Within PBE+D3(BJ), the (100) surface of GeSiO4 (Pmn21) (4.1 Å film) is found to have an electron affinity (EA) of 6.61 eV. the (001) cubic CsO$_4$Cl surface (4.0 Å film) was studied in PBEsol, where its electron affinity (EA) equals 0.89 eV. Within r²SCAN+rVV10, a 2D form of PtSnS$_4$ (P2/m) (3 layers) is found to have an electron affinity (EA) of 5.00 eV. The (010) surface of HfSiO4 (Cmmm) (13.0 Å film) was studied in revPBE, where its electron affinity (EA) equals 5.48 eV. Within rev-vdW-DF2, the (110) AlSc$_2$N$_3$ surface (I4/mmm) (8.8 Å film) is found to have an electron affinity (EA) of 3.14 eV. The (100) surface of GaAlAs2 (Pmn21) (4.0 Å film) was studied in PBEsol, where its electron affinity (EA) equals 3.78 eV. Within PBE, the (110) surface of zinc-blende CdSe (F-43m) (8.6 Å film) is found to have an electron affinity (EA) of 4.13 eV. In experiments on CdSe (hexagonal, P63mc), the electron affinity is 4.95 eV. Within TPSS, a sheet of Si3H (with F for the outermost H) is found to have an electron affinity (EA) of 5.67 eV. the (110) zinc-blende gallium(III) phosphide surface (F-43m) (15.6 Å film) was studied in HSE06@PBE, where its electron affinity (EA) equals 3.92 eV. As measured, it has an electron affinity of 3.45 eV (single crystal, (110) face, cleaved surface, approximate preliminary value, photoemission). Within HSE06@PBE, the (11-20) ordered In$_{0.5}$Ga$_{0.5}$N surface (P3m1) (6.7 Å film) is found to have an electron affinity (EA) of 4.37 eV. The (11-20) surface of CdHgSTe (P3m1) (8.7 Å film) was studied in HSE06, where its electron affinity (EA) equals 4.14 eV. the (10-10) hexagonal cadmium telluride surface (8.1 Å film) was studied in PBE, where its electron affinity (EA) equals 3.95 eV. Experiment gives CdTe (cubic, F-43m) an electron affinity of 4.28 eV. the (11-20) SnGe$_2$SeTe$_2$ surface (P3m1) (4.2 Å film) was studied in PBE, where its electron affinity (EA) equals 3.92 eV. Within HSE06@PBE, the (001) surface of ZrHfO4 (P2/c) (10.6 Å film) is found to have an electron affinity (EA) of 1.83 eV. A sheet of HfSSe (C2/m) (3 layers) was studied in LDA, where its electron affinity (EA) equals 5.51 eV. the (0001) quartz-type germania surface (9.5 Å film) was studied in PBE, where its electron affinity (EA) equals 4.60 eV.